PBE predicts that CoZnO₃ [No. 148] has a largest local magnetic moment (spin contribution) of 0.692 Bohr magnetons.
PBEsol predicts that the (001) surface of Y2O3 [P-421c] (11.7 Å film) has a mean distance to the closest neighbouring atom of 2.103 angstrom, a z_max − z_min of the slab's atomic positions of 10.57 angstrom and a minimum nearest-neighbour distance of 2.015 angstrom.
LDA gives an isolated sheet of ordered GaSe₀.₅S₀.₅ [No. 160] (layer count 3) (remark: doubtful) an ionization energy of 5.37 eV.
SevenNet-l3i5 (machine-learned potential) predicts that Hf2SnSiO8 [I-4m2] has a V/N of 12.2 Å3/atom.
r²SCAN predicts that zinc-blende GaN [F-43m] has a theoretical Eg^dir of 2.348 eV. Experimentally, it has a band gap of 3.3 eV (zincblende, low temperature).
PBE predicts that ordered Cs₀.₂₅K₀.₂₅Na₀.₅ [No. 123] has a V/N of 62.6 Å3/atom.
revTPSS predicts that a gallium-for-silicon substitution (site 2 of 2) in 4H-SiC (1/16 substitution) (remark: doubtful: it includes the strain energy of another functional's geometry) has a substitutional energy of 2.60 eV.
PBE predicts that a hafnium-for-tantalum substitution in Ta₂NbC₂ [No. 166] (1/14 substitution) has a lattice parameter along the a axis of 3.163 angstrom, a c lattice constant of 22.48 angstrom, a doped-site bond distance d_avg, averaged over the 3 nearest neighbours of 2.226 angstrom and a relative variation of the volume per atom of 0.667 %.
PBEsol gives the (101̄0) face of AuCuSn₂ [No. 164] (7.3 Å thin film) a workfunction of 4.25 eV.
r²SCAN gives CuAl3 [C2/m] an average DOS within approximately ±0.4 eV of the Fermi level of 0.323 states/eV per atom.
PBEsol+U predicts that As substituting for S in LaCuOS [P4/nmm] (25% As) has a theoretical widest gap in the density of states around EF of 1.635 eV and a theoretical E_gap (HOMO-LUMO) of 0.000 eV. In the lab, undoped LaCuOS (ZrCuSiAs type, P4/nmm) shows a band gap of 3.1 eV (direct).
PET-OMAD-S (machine-learned potential) predicts that Ag₂CuSn [No. 11] has a V/N of 16.7 Å3/atom.